DFT results

Formula; Symmetry; Theory; Fermi velocity (RMS average) [10⁵ m/s]; Plasma frequency ωp along a [eV]; Drude plasma frequency for E ∥ b [eV]; Plasma frequency along the c axis [eV]
FeAl5; I4/mcm; r2SCAN; 3.78; 2.43; 2.43; 3.11
La3MgAl2; P4/mmm; r2SCAN; 3.51; 2.52; 2.52; 3.06
Co2Ni4Cu; R-3m; r2SCAN; 4.66; 7.51; 7.51; 5.54
NiIr3Si2; P-4m2; r2SCAN; 6.97; 7.10; 7.10; 6.42
BaSr2Al5; P6_3/mmc; r2SCAN; 4.63; 3.04; 3.04; 2.48
DyCoGa; Pnma; r2SCAN; 2.51; 1.89; 2.78; 2.31
MnAl3; I4/mmm; r2SCAN; 4.78; 4.27; 4.27; 3.36
Heusler Rh2MnSn; Fm-3m; r2SCAN; 6.87; 4.84; 4.84; 4.84